Computed values

Ti2O3F2 (Cm); vdW-DF3-opt2; formation energy -3.27 eV/atom
monoclinic LaBa2Cl7 (C2/c); r2SCAN+rVV10; formation energy -2.95 eV/atom
orthorhombic BiCdCa2As (Cmc21); HSE; formation energy -0.90 eV/atom
tetragonal Nb2NaKN4 (I-4); HSE; formation energy -0.82 eV/atom
TeO2 (P21/c); HSE; formation energy -0.94 eV/atom [measured: TeO2 (P41212): formation enthalpy -77.69 kcal/mol, or -1.123 eV/atom (298 K)]
tetragonal HgCaBa (I4mm); r²SCAN; formation energy -0.41 eV/atom
hexagonal PbPdLu (P-62m); r²SCAN; formation energy -0.73 eV/atom
orthorhombic BiBaK (Pnma); HSE; formation energy -0.82 eV/atom
tetragonal Ru2Nb3Li19Te6 (P4mm); GGA-PBEsol; formation energy -0.60 eV/atom
tetragonal Nb2Si (I4/mcm); GGA-PBE; formation energy -0.59 eV/atom
trigonal Al2YGe2 (P-3m1); r²SCAN; formation energy -0.49 eV/atom
orthorhombic Ti2Ca5Sb6 (Pbam); r²SCAN; formation energy -0.94 eV/atom
monoclinic KAsS2 (Cc); r2SCAN+rVV10; formation energy -0.76 eV/atom
orthorhombic Ga2K (Imma); r²SCAN; formation energy -0.13 eV/atom
orthorhombic ScCa2RbO4 (Cmmm); r2SCAN+rVV10; formation energy -3.07 eV/atom
LiBa2AgAs2 (P-6m2); GGA-PBE; formation energy -0.91 eV/atom
(H3O)BF4 (R3); r2SCAN+rVV10; formation energy -2.14 eV/atom
orthorhombic RhCaGeSi (Cmcm); r²SCAN; formation energy -0.68 eV/atom
Zr3Po3Cl14 (P-1); HSE06+D3; formation energy -1.60 eV/atom
tetragonal Ga2Ir2La (I4/mmm); GGA-PBE; formation energy -0.71 eV/atom
CsSiTe3 (Cc); r2SCAN+rVV10; formation energy -0.58 eV/atom
trigonal RbK2LiS2O8 (P-3m1); r²SCAN; formation energy -2.03 eV/atom
trigonal Ga4SeS3 (P3m1); r2SCAN+rVV10; formation energy -0.74 eV/atom
Dy2Sc3S6 (P-31c); r²SCAN; formation energy -2.20 eV/atom
rhombohedral Ba4LiO3 (R-3m); r²SCAN; formation energy -1.99 eV/atom
LaZnAl (Imma); r2SCAN+rVV10; formation energy -0.46 eV/atom
monoclinic RbCs2Cl3F12 (C2/m); HSE; formation energy -1.38 eV/atom
ThNiAsN (P4/nmm); r2SCAN+rVV10; formation energy -1.32 eV/atom
monoclinic CsAuI4O12 (C2); r²SCAN; formation energy -0.45 eV/atom
Ho2BeO3(CO3) (R32); r²SCAN; formation energy -2.98 eV/atom
rhombohedral VMnTe2 (R-3m); r2SCAN+rVV10; formation energy -0.52 eV/atom
β-AuTi3 (Pm-3n); r²SCAN; formation energy -0.39 eV/atom